Calculated properties

1. α-cristobalite-like CO2(001), 12.7 Å slab: HSE theoretical band gap 7.72 eV